DFT results

RuCo$_3$GeSi$_3$ in No. 146, +1.5% (0001) biaxial strain, out-of-plane dimension fixed / GGA-PBEsol / magnetic moment: 0.11 μ_B/atom
LuScTa2O8 in Cm, -1% uniaxial strain along [100] / GGA-PBE / hole conductivity effective mass (directional harmonic mean): 7.648 m_e / strain energy: 0.871 meV atom⁻¹ / uniaxial stress (+ tensile, − compressive): -1.750 GPa
SrZrZn4Si4 in P4mm / GGA-PBEsol (remark: doubtful) / DOS within ~0.2 eV of E$_F$: 0.302 states/eV per atom
Hf$_3$Zr$_3$CN$_5$ in No. 8 / TPSS / mean atomic volume: 12.0 Å3/atom